Computed values

Calculations on an O atom (bonded to 3 In; to 3 In and 1 Zn without the defect; 3.59 Å from the defect) at interstitial H (charge -1; as a hydroxyl; nearest metals Zn at 2.3 Å, Ga at 2.5 Å, In at 2.7 Å, In at 2.7 Å and In at 2.7 Å) in amorphous mixed oxide of indium, gallium and zinc in the atomic proportions 3:2:1 with HSE06 on r²SCAN geometries (remark: such values missed their lab check; a learned potential made the glass; it may ionize in a larger cell; metals trap two of the electrons, and in HSE06 such forms are almost never as stable as charge +1; includes a lasting rearrangement of the glass) yield a C_Q(¹⁷O) of 4.49 MHz.

With LDA on r²SCAN geometries, we obtain for glide on (0001) with slip vector 1/3[1-100] in hexagonal Zr [P6₃/mmc] (remark: not checked against measurements) a γ_us (normal relaxation only) of 218 mJ/m² and a generalised stacking fault energy at complete slip, with relaxation restricted to the normal direction of 181 mJ/m².

Calculations on a Ga atom (bonded to 5 O at 1.84 to 2.01 Å) in amorphous Ga-Zn mixed oxide with a molar Ga-to-Zn ratio of 1:2 (defect-free, melt-quenched sample 1) with r2SCAN (remark: such values missed their lab check; a learned potential made the glass) yield a gallium-71 quadrupolar coupling C_Q of 10.4 MHz and an EFG tensor asymmetry of 0.56.

With ωB97X-D3(BJ), we obtain for the silylation channel of the gas-phase SiF₄ + Si₂H₆ reaction leading to SiH₃SiF₃ + SiH₃F a Si-Si distance (new bond in the first product) of 2.32 Å, a Si-Si Mayer bond order (new bond in the first product) of 0.94, a Hirshfeld charge q(Si) at the first product's reaction site of 0.49 e, a newly formed Si–F bond distance in product 2 of 1.61 angstrom, a Mayer bond order of the second product's new silicon–fluorine bond of 1.06 and a Hirshfeld (stockholder) charge on the second product's Si atom of 0.43 e.

With r2SCAN, we obtain for Li2PtIn [F-43m] (remark: not checked against measurements) an open Fermi surface sheets as a percentage of total Fermi surface area of 80 % and a fraction of the total Fermi surface area in closed hole pockets of 20 %.

With RPBE, we obtain for orthorhombic titanium silicide (TiSi₂) [Fddd] (C54-type structure, setting with b < a < c, sheared along [110] on the (001) plane, remaining stresses relaxed to zero) a true stress in shear at 21% strain of 14.3 GPa, a true stress in shear at 23.4% strain of 14.7 GPa, a true stress in shear at 24.5% strain of 14.7 GPa, a true stress in shear at 25.4% strain of 14.4 GPa, a true stress in shear at 26.2% strain of 13.9 GPa and a true stress in shear at 28% strain of 12.0 GPa.

Calculations on polar orthorhombic (Pca21) ZrO2 with Ce on 6.25% of the cation sites ((111) film at 0% biaxial strain, one quasi-random Zr30Ce2O64 cell, single domain, axis 1 the long one and 3 along the polarization as counted from fluorite) with LDA (remark: not checked against measurements) yield a C44 of 83 GPa, a C55 of 87 GPa and a C66 of 123 GPa.

With LAK on r²SCAN geometries, we obtain for an O atom (bonded to 1 In, 1 Ga and 1 Zn at 1.82 to 2.10 Å) (the lower in coupling of 2 such) in non-crystalline InGaZnO₄ (defect-free, melt-quenched sample 5) (remark: such values missed their lab check; a learned potential made the glass) a C_Q(¹⁷O) of 5.30 MHz.

With r²SCAN + T-matrix and Boltzmann transport, we obtain for tin on a lattice site (Sn_Ge) in Ge (neutral charge state, defect density 1×10²⁰ cm⁻³) (remark: this method missed its lab check) a κ_ph at 300 K for a 20 nm phonon-boundary scattering length of 7.67 W m-1 K-1, a κ_ph at 300 K for a 100 nm phonon-boundary scattering length of 15.9 W m-1 K-1 and a κ_ph at 300 K for a 1000 nm phonon-boundary scattering length of 28.5 W m-1 K-1.

With PBE0-D3(BJ), we obtain for the gas-phase reaction TiBr → Ti + Br (remark: a ground state's spin is unsure) a bond dissociation energy at 298 K (as an enthalpy) of 396.9 kJ mol⁻¹ and a reaction entropy change at 298 K, 1 bar of 93 J/(mol K).

Calculations on the tetragonal (P42/nmc) phase of HfO₂ with cation-site Sc on 6.25% of cation sites and anion-site F on 3.12% of anion sites (σ = 0, single SQS configuration, Hf₃₀Sc₂O₆₂F₂) with LDA (remark: not checked against measurements) yield a mean optical dielectric constant of 5.13.

With HSE06-D3(BJ)//r²SCAN+rVV10 with a ωB97M-V cluster correction, we obtain for the etch step (*O)SnF3 + HF(g) + H2O(g) → *OH + H2O(g) + SnF4(g) (HF breaking the last Sn-O back bond, with H2O as the proton's relay; once the site has reacted with 2 HF; Sn in place of the reacting Si atom; the site also has a dative bond to *OH) on α-cristobalite SiO2(101) with 4.9 single silanols per nm² (1.63 nm² cell) (remark: not checked against measurements; a better way to the gas may need less; other bonds change too) a desorption energy E_des of both gas-phase products of 2.18 eV.